| Formula | Space group | Case | Theory | Result |
|---|---|---|---|---|
| Bi3NbO7 | C222_1 | neutral vacant O site, O-rich | DFT (r2SCAN) | formation energy 3.5 eV |
| La16Cu15CdSb32 | I-42m | no spin | r2SCAN+rVV10 | volume 25 Å³ per atom |